Computed values

## the reaction Ru(CF3C(O)CC(CF3)O)* → Ru* + CF3C(O)CC(CF3)O* on Ru(0001)
rev-vdW-DF2 results
remark: this method missed its lab check; the saddle has no imaginary mode on a rigid slab
activation energy (Ea) relative to the adsorbed reactant state: 0.59 eV

## B-transfer step from adsorbed BN(CH3)2 to the Mo(110) surface, BN(CH3)2* → N(CH3)2* + B*
RPBE//rev-vdW-DF2 results
activation energy (Ea) relative to the adsorbed reactant state: 1.38 eV

## reaction cod* → cyclo[CH2CH2CHCHCH2CHCHCH]* + H* on Rh(211), cod: 1,5-cyclooctadiene
RPBE//rev-vdW-DF2 results
activation energy (Ea) relative to the adsorbed reactant state: 0.59 eV
TS energy vs. gas-phase reactant: -0.36 eV

## SiF2I2(a) → SiFI2(a) + F(a) on the Si-terminated (111) face of TiSi2, Strukturbericht C54
RPBE//rev-vdW-DF2 results
remark: a lower path, on which other bonds change too, may exist; only an estimate, as no saddle converged; the reactant is unbound in this method, so this means little
activation energy (Ea) relative to the adsorbed reactant state: 1.11 eV

## reaction Ni(Cp)* → Ni(cyclo[CCHCHCHCH])* + H* on Al/Ni-terminated NiAl(110)
optB88-vdW//rev-vdW-DF2 results
remark: the same calculation in rev-vdW-DF2 missed its lab check
activation energy (Ea) relative to the adsorbed reactant state: 1.97 eV

## reaction C2H2* → 2 CH* on Ir(111) precovered with 7.8 CH per nm², in-plane cell area 1.03 nm²
RPBE//rev-vdW-DF2 results
remark: the barrier may be too high, as the path starts above the reactants' lowest state
activation energy (Ea) relative to the adsorbed reactant state: 1.25 eV
reverse barrier height, Eb,rev, from products at infinite separation on the surface: 1.34 eV